First-principles data

Rh₅Cu₂ in Immm
functional: LDA
remark: doubtful: it includes the strain energy of another functional's geometry
formation energy: 0.09 eV per atom

CdSe in Pmmn, (100)-oriented surface, 10.8 Å slab
functional: Stillinger-Weber (force field)
specific surface energy: 0.61 J/m^2